First-principles data

Within GGA-PBEsol, Al (aluminium) (I4/mmm, no. 139) (remark: doubtful) is found to have a near-Fermi-level density of states (DOS, window half-width ≈ 0.4 eV) of 0.384 states/eV per atom. Within MACE-MPA-0 (machine-learned potential), a neutral chromium antisite on the platinum site (site 3 of 5) in MoCrPt14 (P4/mmm, no. 123) (32-atom supercell, elemental reference states) is found to have a formation enthalpy of -0.54 eV. a (110)-oriented TiMnIrSn surface (F-43m, no. 216) (d_slab = 6.5 Å) was studied in r²SCAN+rVV10 (remark: doubtful: it includes the strain energy of another functional's geometry), where its surface energy per unit area equals 1.36 J m⁻². Within r²SCAN, a neutral Te vacancy (site 9 of 10) in MgCdZn8Te10 (P1) (40-atom cell) is found to have a mean radial displacement of the defect's first coordination shell (positive outward) of -0.066 Å and a maximum change in position of a host atom of 1.105 Å. Sn7C (P-43m) was studied in r²SCAN, where its volumetric mass density equals 5.884 g cm⁻³, its mean nearest-neighbour (NN) spacing equals 2.506 Å, its unit-cell parameter a equals 6.196 Å, its average distance d_avg from Sn to the 4 nearest atoms equals 2.754 Å and its average distance d_avg from C to the 4 nearest atoms equals 2.313 Å. Within DFT-LDA, Ca2Au4AgAl3 (P-4m2) is found to have a near-Fermi-level density of states (DOS, window half-width ≈ 0.4 eV) of 0.426 states/eV per atom. The (001) surface of YNi4Sn6 (I-42m) (4.6 Å film) was studied in PBEsol+DMFT, where its largest local d moment surviving at long times in the paramagnet equals 0.068 μ_B, its max. d-shell μ_inst equals 0.968 μ_B and its effective mass enhancement equals 1.190. a (010)-oriented Sc3TeSe surface (P21/m, no. 11) (d_slab = 7.8 Å) was studied in GGA-PBEsol, where its near-Fermi-level density of states (DOS, window half-width ≈ 0.2 eV) equals 1.159 states/eV per atom. a (10-10)-oriented BaIrGa2 surface (P63/mmc, no. 194) (d_slab = 11.1 Å) was studied in r²SCAN+D3(BJ)-ATM+SOC, where its surface energy per unit area equals 1.14 J m⁻². Tantalum at the molybdenum position (15-fold site) in Mo3NiB3 (Cmcm, no. 63) (1/18 substitution) was studied in vdW-DF2, where its near-Fermi-level density of states (DOS, window half-width ≈ 0.4 eV) equals 0.385 states/eV per atom. Within SOGGA, P substituting for S (site 1 of 2) in Sc4SeS3 (Cmmm) (1 in 12) is found to have a near-Fermi-level density of states (DOS, window half-width ≈ 0.4 eV) of 0.486 states/eV per atom. a (110)-oriented Mn2PtPd surface (Pmmm, no. 47) (d_slab = 6.6 Å) was studied in GGA-PBEsol (remark: not the ground state; doubtful: differences from other cells or methods may come from unequal k-meshes, smearings or other settings), where its largest atomic spin magnetic moment equals 3.920 μ_B. Within r²SCAN, the (001) surface of BaTiO3 (C2/c) (11.9 Å film) is found to have a surface energy per unit area of 0.61 J m⁻². Within r²SCAN, Au4GeP10 (R3m) is found to have a near-Fermi-level density of states (DOS, window half-width ≈ 0.4 eV) of 0.122 states/eV per atom. A neutral sulfur vacancy defect (site 1 of 8) in SnNb2MoS8 (P3m1, no. 156) (periodic cell with 36 atoms) was studied in r²SCAN+rVV10 (remark: doubtful), where its near-Fermi-level density of states (DOS, window half-width ≈ 0.4 eV) equals 0.233 states/eV per atom and its net spin magnetisation per cell equals 2.309 μ_B. RhBi4 (P4/nbm, no. 125) was studied in HSE12s, where its calculated band gap Eg equals 0.00 eV. When RhBi4 (hexagonal) is measured, the band gap is 0 eV (a metal, no gap).